crystal  symmetry  case  method  remark  result
orthorhombic CaB2C6  No. 65  (0 0 1)-oriented surface  r²SCAN  -  surface energy γ 0.95 J/m2
orthorhombic Y3Mg5  No. 65  (1 0 0)-oriented surface  r²SCAN  -  surface energy γ 0.99 J/m2
hexagonal KCuSe  No. 194  -  r2SCAN+rVV10  -  shear modulus of elasticity 27 GPa; Young modulus 67 GPa
tetragonal CuMg2InSe4  No. 121  temperature: 600, bands: hse06, carriers: electrons, doping: 19  strained cells' levels (r2SCAN, without spin-orbit coupling)  -  CBM deformation potential E_def 3.4 eV
monoclinic Sc2GeTe4  No. 12  temperature: 600, bands: hse06, carriers: holes, doping: 19  r2SCAN's bands fitted to HSE06's (with spin-orbit coupling)  -  HSE06+SOC band gap of the bands used 0.66 eV
Sc2GeSe  P4/mmm  temperature: 300  Boltzmann equation in r2SCAN+rVV10  without scattering by electrons; metallic, and in good metals electrons carry most of the heat; the lattice part leaves out scattering by electrons, so may be too high  r²SCAN+rVV10 κl,avg at T = 300 K 33.82 W m-1 K-1; smallest eigenvalue of the κL tensor at 300 K (r2SCAN-BTE) 32.89 W m-1 K-1; κL,max/κL,min at 300 K (r2SCAN, BTE) 1.08
orthorhombic CdAlSbS  No. 31  temperature: 300  GGA-PBEsol  -  c-axis lattice thermal conductivity at 300 K (BTE, PBEsol) 7.65 W m-1 K-1
Na2InBi5  I4/mmm  -  r2SCAN+rVV10  -  average volume per atom 28.9 A^3/atom
V5C2  P-1  -  r²SCAN  -  average volume per atom 11.3 A^3/atom
monoclinic Pb2Ti3O8  No. 12  -  r²SCAN  without LO-TO splitting  highest phonon wavenumber at q = 0 (without LO–TO splitting) 681 cm^-1
cubic Zn3BeSe4  No. 215  -  HSE  -  calculated band gap 2.93 eV
cubic MgRh3H  No. 221  -  r²SCAN  -  average volume per atom 11.9 A^3/atom
orthorhombic Sc2SbS  No. 62  -  r2SCAN+rVV10  -  net spin moment 0.00 μ_B/atom
monoclinic ordered Hf0.2Ti0.8Se2  No. 12  -  r2SCAN+D4  only rough, in a semimetal  second-largest principal plasma energy ħω_p as a fraction of the largest 1
orthorhombic Nd3AsSe2  No. 71  gap: HSE06, wavelength: 193, period: 40, width: 12, height: 150  Meep, on r2SCAN+rVV10  -  extinction ratio of the wire-grid polariser at a wavelength of 193 nm 39.8 dB; WGP transmittance at 193 nm 55 %
monoclinic Bi3SbTe2  No. 15  (1 3 0)-oriented surface  r2SCAN+rVV10  -  vacuum work function 4.19 eV
zinc-blende CdS  F-43m  -  r2SCAN+rVV10  -  net spin moment 0.00 μ_B/atom
monoclinic BiRuO4  No. 15  gap: HSE06, wavelength: 238, period: 96, width: 29, height: 144  r2SCAN with the gap of HSE06, with independent particles  -  real part of the film's complex refractive index at 238 nm 2.28; optical constant k of the film at 238 nm 0.92
orthorhombic ScAsTe  No. 62  -  Boltzmann equation in r2SCAN  -  off-diagonal share of κ_lat at 300 K with the r2SCAN meta-GGA 3.61 %; κL,max/κL,min at 300 K (r2SCAN, BTE) 1.70; smallest eigenvalue of the κL tensor at 300 K (r2SCAN-BTE) 3.39 W m-1 K-1; mean relative phonon linewidth at 300 K (r2SCAN) 1.1 %; orientation-averaged phonon thermal conductivity at 300 K from r²SCAN Boltzmann transport calculations 4.50 W m-1 K-1
Co7Pd  P-6m2  -  r²SCAN  -  enthalpy of formation 0.06 eV per atom
Zr2S  Pnnm  -  r²SCAN  -  enthalpy of formation -1.25 eV per atom
trigonal IrTe2  No. 164  -  vdW-DF3-opt2  -  net spin moment 0.00 μ_B/atom
hexagonal Ti2ZnB2  No. 187  -  r2SCAN, with independent particles  -  optical constant k of the film at 365 nm 2.50; real part of the film's complex refractive index at 365 nm 2.73
Fe3Ni5  Cmmm  j: 0.3, double counting: fixed, bands: r2scan, kelvin: 600  r2SCAN+DMFT at 600 K with J = 0.3 eV and a fixed double counting  -  relative change in resistivity for a tenfold reduction in the assumed scattering rate 54 %
YBiCr2O8  F222  gap: HSE06, wavelength: 193, thickness: 500  an independent-particle absorption spectrum (r2SCAN+U, shifted to HSE06's gap)  -  calculated energy of the absorption threshold above the fundamental gap 0.04 eV; refractive index at 193 nm 2.64; birefringence at 193 nm 0.412
rhombohedral ordered Bi2Te1.5S1.5  No. 160  -  rev-vdW-DF2  -  calculated density 7.21 g/cm³; formation energy with respect to competing phases 10 meV atom⁻¹
tetragonal Cd4BeTe5  No. 82  -  r²SCAN  -  average volume per atom 32.2 A^3/atom
Cu2CdSiSe3S  Pmn21  -  HSE  -  net spin moment 0.00 μ_B/atom
monoclinic ScZr2N3  No. 12  spin-orbit: if heavy  r²SCAN  -  line resistivity at 8 nm linewidth and 300 K (square cross-section, r2SCAN with any spin-orbit coupling correction) 31.2 μΩ cm
trigonal Y3SbSe2  No. 164  -  r²SCAN  -  net spin moment 0.00 μ_B/atom
hexagonal Cs6HfS4  No. 186  -  r2SCAN+rVV10  -  enthalpy of formation -1.32 eV per atom
tetragonal Ga2TeS2  No. 109  -  AMSET without the carriers' screening of phonons (r2SCAN's bands fitted to HSE06's, with spin-orbit coupling)  -  AMSET-calculated electron mobility μe at 600 K 31 cm²/Vs; maximum n-type power factor at 600 K (AMSET) 18.8 μW/(cm K²); AMSET thermopower at n = 10¹⁹ cm⁻³ and T = 600 K -406 μV/K; maximum figure of merit zT under electron doping at 600 K using an assumed lattice thermal conductivity 0.75; AMSET electron mobility along the second-best axis at 600 K 29 cm²/Vs; 1/τ_POP (electrons, pure crystal, 600 K) 116.5 per ps